DFT results

PBEsol + transition-state theory with r2SCAN vibrations gives the Cu adatom on fcc Cu(210) (ideal cut) (remark: the same calculation in r2SCAN missed its lab check; this ideal face wouldn't be stable in equilibrium) a log10 of the defect diffusion coefficient along [001] in cm²/s at 300 °C of -8.2.
r2SCAN+rVV10 predicts that S-site I in free-standing 1T-HfS2 single layer (remark: depends on the cell's size; a lower bound, as the guest's own compounds aren't counted; not checked against measurements) has an uncharged-defect formation energy (Hf-rich, μ_I from solid I) of -1.39 eV and an uncharged-defect formation energy (S-rich, μ_I from solid I) of 1.21 eV.